Task: estimate the PBE result for KCu2VSe4 [Ama2] (-2% biaxial strain parallel to (100)).
Answer: reciprocal of the direction-averaged inverse hole effective mass 0.923 m_e, strain energy per atom 3.601 meV/atom and mean in-plane stress (negative in compression) -1.090 GPa

Task: estimate the PET-OMat-S (machine-learned potential) result for Cd2ZnS2Se [P3m1].
Answer: enthalpy of formation -0.64 eV/atom